Simulation summary

ZnLu<sub>4</sub>Sr<sub>2</sub>O<sub>9</sub> in No. 12 | hybrid DFT (HSE06) | calculated energy gap: 5.03 eV
RbClO<sub>4</sub>Ne in No. 63 | hybrid DFT (HSE06) | calculated energy gap: 7.54 eV
Ca<sub>3</sub>B<sub>2</sub>O<sub>4</sub>F<sub>4</sub> in No. 5 | r2SCAN+rVV10 | calculated energy gap: 5.99 eV
Ba2SmNbO6 in Fm-3m | r2SCANh (remark: 4f levels left out) | calculated energy gap: 4.35 eV
In<sub>4</sub>Sr in No. 139 | DFT (r2SCAN) | calculated energy gap: 0.00 eV
Ir<sub>2</sub>CaP<sub>2</sub> in No. 154 | DFT (PBE) | calculated energy gap: 0.41 eV
RbFe2F7 in P4/mmm | r2SCAN+U | calculated energy gap: 3.70 eV
ordered ThSe<sub>0.5</sub>S<sub>1.5</sub> in No. 26 | DD-RSH-CAM with spin-orbit coupling | calculated energy gap: 1.25 eV
Sn<sub>3</sub>Pt<sub>5</sub>Sr<sub>4</sub> in No. 38 | hybrid DFT (HSE06) | calculated energy gap: 0.00 eV
CaSiF₆ in #148 | GW (G0W0 from r2SCAN) | calculated energy gap: 13.11 eV
Li2Au2P2S6 in C2/m | hybrid DFT (HSE06) | calculated energy gap: 3.06 eV
CaCsCl<sub>3</sub> in No. 63 | hybrid DFT (HSE06) | calculated energy gap: 6.59 eV
SnAgK<sub>3</sub>S<sub>4</sub> in No. 13 | hybrid DFT (HSE06) | calculated energy gap: 2.15 eV
Tl4GeS4 in Cc | DD-RSH-CAM with spin-orbit coupling | calculated energy gap: 2.30 eV; vs experimental value: Tl4GeS4 (phase not stated): band gap 2.1 eV
F₄RbTi in Cmcm, No. 63 | r2SCAN+U | calculated energy gap: 2.18 eV
Rb2BaI4 in I-42d | hybrid DFT (HSE06) | calculated energy gap: 4.86 eV
RbInSn2Se6 in P1 | r2SCAN+rVV10 | calculated energy gap: 1.55 eV
CsY2CuTe4 in Cmcm | hybrid DFT (HSE06) | calculated energy gap: 1.28 eV
LiBaBi in Pnma | hybrid DFT (HSE06) | calculated energy gap: 0.91 eV
Co<sub>2</sub>P in No. 225 | DFT (PBE) | calculated energy gap: 0.00 eV
InAgF<sub>4</sub> in No. 14 | DFT (r2SCAN) | calculated energy gap: 1.21 eV
AgSbO<sub>3</sub> in No. 12 | DFT (r2SCAN) | calculated energy gap: 0.65 eV; vs experimental value: AgSbO3 (phase not stated): band gap 2.3 eV
CuCs<sub>2</sub>B<sub>2</sub>O<sub>5</sub> in No. 9 | DFT (r2SCAN) | calculated energy gap: 1.65 eV
FeOF in No. 198 | r2SCAN+U | calculated energy gap: 2.60 eV
Pb2ZnWO6 in Cm | hybrid DFT (HSE06) | calculated energy gap: 3.48 eV
Ta<sub>2</sub>SrO<sub>6</sub> in No. 193 | DD-r2SCANH with spin-orbit coupling | calculated energy gap: 7.20 eV; vs experimental value: Ta2SrO6 (orthorhombic, Pnma): band gap 4.4 eV
yavapaiite-type BaHfP<sub>2</sub>O<sub>8</sub> | DFT (r2SCAN) | calculated energy gap: 5.62 eV
Na3As-type Na<sub>3</sub>P | DD-r2SCANH | calculated energy gap: 1.66 eV
Na2MnO4 in Fd-3m | DFT (r2SCAN) | calculated energy gap: 0.00 eV
Tl<sub>5</sub>Cs<sub>2</sub>Br<sub>7</sub> in No. 166 | DD-RSH-CAM with spin-orbit coupling | calculated energy gap: 3.69 eV
TlRbSbF<sub>5</sub> in No. 8 | DD-RSH-CAM with spin-orbit coupling | calculated energy gap: 5.80 eV
TcWNa<sub>2</sub>O<sub>6</sub> in No. 14 | r2SCAN+U | calculated energy gap: 0.23 eV